According to transition-state theory on HSE06-D3(BJ)//r2SCAN+rVV10, the reaction CF3C2H4SH → C3H4F3S* + H* (by S-H scission, opening one of the surface's Si-O bonds) on SiOCH, modeled as methylated amorphous SiO2 with 2.8 Si-CH3 and 1.4 OH per nm² (1.45 nm² supercell, gas pressure 10 Pa) (remark: r2SCAN+rVV10 missed its lab check on sticking probabilities; one patch of a glass that a learned potential made; the product can fall back, so it assumes a further step that takes 1 s; the slab may have a lower form; with estimated vibrations) has a log10 of the net rate per site in s⁻¹, ignoring competing reactions (150 °C) of -17.5, a log10 of the net rate per site in s⁻¹, ignoring competing reactions (250 °C) of -16.9, a log10 of the net rate per site in s⁻¹, ignoring competing reactions (350 °C) of -16.6 and a log10 of the net rate per site in s⁻¹, ignoring competing reactions (450 °C) of -16.3.

According to transition-state theory on optB88-vdW//r2SCAN+rVV10, the reaction [C5H7O2]* + Ru(cymene)(chd) → [C5H7O2]Ru(cymene)* + chd (Ru(cymene)(chd) = (1,3-cyclohexadiene)(p-cymene)ruthenium) at a full inhibitor layer of acetylacetone (enol) (bound by Hacac + NH2* → C5H7O2* + NH3; 3.4 per nm²), less one molecule per cell, on amorphous Si3N4 with 4.3×10¹⁴ cm⁻² NH2 and 4.3×10¹⁴ cm⁻² NH (1.16 nm² supercell, gas pressure 10 Pa) (remark: not checked against measurements; a spectator ligand has slipped on or left its metal; crowded by its periodic images; from a constrained structure, not a true saddle; its edge-sharing tetrahedra may be unusually reactive; one patch of a glass that a learned potential made; the products lie above the transition state; the slab has a lower form; with estimated vibrations) has a log10 of the net rate per site in s⁻¹, ignoring competing reactions (150 °C) of -19.6, a log10 of the net rate per site in s⁻¹, ignoring competing reactions (250 °C) of -15.9 and a log10 of the net rate per site in s⁻¹, ignoring competing reactions (350 °C) of -13.4.

According to transition-state theory on rev-vdW-DF2//r2SCAN+rVV10, the reaction [C2F3O2]* + Ru(EtCp)2 → EtCp* + [C2F3O2]Ru(EtCp)* (Ru(EtCp)2 = bis(ethylcyclopentadienyl)ruthenium) at a full inhibitor layer of CF3COOH (bound by CF3COOH → C2O2F3* + ½ H2; 6.3 per nm²), less one molecule per cell, on clean Ru(0001) surface (1.57 nm² supercell, gas pressure 10 Pa) (remark: not checked against measurements; from a constrained structure, not a true saddle; the final products' energy is unknown; with estimated vibrations) has a log10 of the net rate per site in s⁻¹, ignoring competing reactions (150 °C) of -61.1, a log10 of the net rate per site in s⁻¹, ignoring competing reactions (250 °C) of -49.7 and a log10 of the net rate per site in s⁻¹, ignoring competing reactions (350 °C) of -42.0.

According to transition-state theory on r2SCAN+rVV10, the reaction Mo(MeCp)(CO)2(NO) → O* + C8H7MoNO2* (Mo(MeCp)(CO)2(NO) = dicarbonyl(methylcyclopentadienyl)(nitrosyl)molybdenum) at a full inhibitor layer of (dimethylamino)trimethylsilane (bound by SiMe3(NMe2) → SiC5H14N* + ½ H2; 2.0 per nm²) on clean W(110) surface (1.48 nm² supercell, gas pressure 10 Pa) (remark: not checked against measurements; from a constrained structure, not a true saddle; the inhibitors move aside, over an unknown barrier; the top may be a constrained point on the way into the layer; with estimated vibrations) has a log10 of the net rate per site in s⁻¹, ignoring competing reactions (150 °C) of -3.0, a log10 of the net rate per site in s⁻¹, ignoring competing reactions (250 °C) of -3.4 and a log10 of the net rate per site in s⁻¹, ignoring competing reactions (350 °C) of -3.5.

At the transition-state theory on r2SCAN+rVV10 level, the reaction O-H* + CoCp(CO)2 → O-Co(CO)2* + CpH (CoCp(CO)2 = dicarbonyl(cyclopentadienyl)cobalt) on amorphous Al2O3 with 7.2 OH per nm² (1.11 nm² cell, gas at 10 Pa) (remark: this method missed its lab check on sticking probabilities; includes a surface proton's move; one patch of a glass that a learned potential made; the slab has a lower form) shows a log10 of the net rate per site in s⁻¹, ignoring competing reactions (150 °C) of -7.9, a log10 of the net rate per site in s⁻¹, ignoring competing reactions (250 °C) of -6.6, a log10 of the net rate per site in s⁻¹, ignoring competing reactions (350 °C) of -5.7 and a log10 of the net rate per site in s⁻¹, ignoring competing reactions (450 °C) of -5.0.

At the transition-state theory on ωB97M-V//r2SCAN+rVV10 level, the reaction C6H12BO3* + H* → C6H13BO3 at a full inhibitor layer of pinacolborane (bound by HBpin + H* → BC6H12O2* + H2; 3.3 per nm²) on amorphous HfO2 with 6.7 OH per nm² (1.19 nm² cell) (remark: r2SCAN+rVV10 missed its lab check on layers' densities and losses; one patch of a glass that a learned potential made; the loss may only thin the layer) shows a log10 of the net rate per site in s⁻¹, ignoring competing reactions (150 °C) of -9.4, a log10 of the net rate per site in s⁻¹, ignoring competing reactions (250 °C) of -4.1, a log10 of the net rate per site in s⁻¹, ignoring competing reactions (350 °C) of -0.5 and a log10 of the net rate per site in s⁻¹, ignoring competing reactions (450 °C) of 2.0.